Calculated properties

| crystal | system | theory | remark | transition level above valence band of amorphous Al2O3 (+2/0) [eV] |
|---|---|---|---|---|
| an O vacancy with added 2 H near the interface of amorphous Al2O3 on amorphous SiO2 | 0.5 Å into the amorphous SiO2 from interface 1 | TASK | one site in one model; includes a wider rearrangement of the stack; the same calculation in HSE06 missed its lab check | 2.07 |